Task: estimate the GGA-PBEsol result for Ba2In2O5 (barium indium oxide) (P4/mmm, #123) (remark: doubtful).
Answer: average electronic part of the relative permittivity 5.317 and long-wavelength index of refraction (isotropic average) 2.306

Q: What does GGA-PBEsol give for yttrium scandium indium nitride (Y2ScInN4) (P4/mmm, #123)?
A: The bulk modulus B0 is 176 GPa.

Task: estimate the rev-vdW-DF2 result for 1T-HfSe2 (P-3m1) (+0.5% uniaxial strain along [0001]).
Answer: E_strain 0.035 meV/atom and uniaxial stress σ (positive in tension) 0.188 GPa

Task: estimate the SevenNet-0 (machine-learned potential) result for the Pt-Cu-Al compound PtCuAl2 (Cm, #8).
Answer: lowest zone-center optical phonon frequency (negative if imaginary) 95.14 1/cm

Task: estimate the rVV10 result for TiSn2SiO6 (R3, #146) (remark: without LO-TO splitting).
Answer: highest phonon wavenumber at q = 0 (without LO–TO splitting) 689 1/cm

Q: What does BEEF-vdW give for palladium silicide (Pd3Si) (C2/m, #12)?
A: The ΔHf is -0.5 eV per atom.
As measured, Pd3Si (Pnma) has a formation enthalpy of -253 kJ/mol (298 K).

Q: What does PBEsol+U give for MgVO3 (Cmcm)?
A: The largest local magnetic moment (spin contribution) is 1.039 Bohr magnetons.

Task: estimate the GGA-PBEsol result for Sn3Pb5 (P-43m).
Answer: V/N 39 Å³ per atom

Q: What does PET-MAD-S 1.6 (machine-learned potential) give for HfTeF2 (R3m)?
A: The C44 is 44.50 GPa, the Hill-averaged Poisson ratio is 0.335, the longitudinal wave velocity of the polycrystalline aggregate is 4.241 km s⁻¹, the polycrystalline transverse sound velocity is 2.113 km s⁻¹ and the Debye temperature from elastic constants is 278.2 K.

Task: estimate the PET-OMat-S (machine-learned potential) result for the Hf-Ir-Cu compound HfIrCu (Cmcm, #63) (-1.6% biaxial strain in the (010) plane).
Answer: V/N 16 Å³ per atom

Task: estimate the r2SCAN+D3(BJ) result for SnBaLiNaO4 (I-4, #82).
Answer: average electron effective mass 0.44 m0

Task: estimate the r2SCAN+D3(BJ) result for AlGaNb2O8 (Cm) (remark: doubtful: it includes the strain energy of another functional's geometry).
Answer: ΔHf -2.8 eV per atom

Q: What does GGA-PBEsol give for ZnAgCuSiS4 (I-4, #82) (remark: doubtful)?
A: The average electronic part of the relative permittivity is 7.488 and the long-wavelength index of refraction (isotropic average) is 2.736.

Q: What does MACE-MPA-0 (machine-learned potential) give for Sr2CaAl (P4/mmm)?
A: The isotropic shear modulus μ (Hill approximation) is 14.32 GPa, the VRH Young's modulus is 35.21 GPa, the C11 is 42.43 GPa, the C12 is 9.18 GPa, the C13 is 16.14 GPa and the C33 is 28.69 GPa.

Task: estimate the LDA+U result for ZnMgCdSSe2 (Cc, #9) (+0.75% uniaxial strain along [010]).
Answer: calculated direct gap Eg,dir 1.461 eV

Task: estimate the r2SCAN meta-GGA result for Al4PAsSb2 (R3m, #160).
Answer: calculated direct gap Eg,dir 0.931 eV

Q: What does GGA-PBEsol give for Al2In2As3Sb (R3m, #160)?
A: The ΔHf is -0.2 eV per atom.

Q: What does r2SCAN meta-GGA give for GaIn3P4 (Pmn21)?
A: The mass per unit volume is 4.603 g/cm3, the nearest-neighbor distance averaged over all atoms is 2.436 Å, the cell length a is 8.173 Å, the unit-cell edge length b is 7.072 Å, the unit-cell parameter c is 6.717 Å and the mean distance d_avg of the 4 nearest atoms from the P site is 2.509 Å.

Task: estimate the DD-r2SCANH result for LiZnPO4 (lithium zinc orthophosphate) (I-4, #82).
Answer: calculated direct gap Eg,dir 9.611 eV

Task: estimate the r2SCAN meta-GGA result for Ga3BNP3 (Amm2, #38).
Answer: ΔHf -0.4 eV per atom

Q: What does TPSS give for the Mg-Sc-Ag compound MgSc3Ag2 (P4/mmm, #123)?
A: The DOS near EF (about ±0.2 eV) is 1.010 states/eV per atom.

Q: What does GFN1-xTB (tight binding) give for ordered AlP0.25As0.75 (P-4m2, #115)?
A: The isotropic shear modulus μ (Hill approximation) is 30.16 GPa, the VRH Young's modulus is 78.94 GPa, the C11 is 116.8 GPa, the C12 is 33.45 GPa, the C13 is 56.06 GPa and the C33 is 94.98 GPa.

Q: What does vdW-DF2 give for Be2Si (Fm-3m)?
A: The ΔHf is 0.3 eV per atom.

Q: What does GGA-PBEsol give for the Ag-Pt-Cu compound AgPtCu (P4/nmm, #129)?
A: The DOS near EF (about ±0.2 eV) is 0.378 states/eV per atom, the isotropic shear modulus μ (Hill approximation) is 54.92 GPa, the VRH Young's modulus is 149.5 GPa, the C11 is 258.3 GPa, the C12 is 117.9 GPa and the C13 is 167.0 GPa.